Simulation summary

Task: estimate the SevenNet-0 (machine-learned potential) result for FePt2Ni9 (Cmmm, no. 65) (+1.5% (001) biaxial strain).
Answer: cell volume per atom 11.8 Å³ per atom

Q: What does DFT-PBE give for PdPtSi2 (P21/m, no. 11) (using the PdNiSi2 cell parameters)?
A: The computed band gap is 0.00 eV.

Task: estimate the DFT-PBE result for SrY2Si2 (P4mm, no. 99).
Answer: computed band gap 0.00 eV

Q: What does HSE06@PBE give for Tl2Ga2SeTe3 (Fmm2) (+1.5% uniaxial strain along [100], other dimensions held)?
A: The computed minimum direct energy gap is 0.678 eV.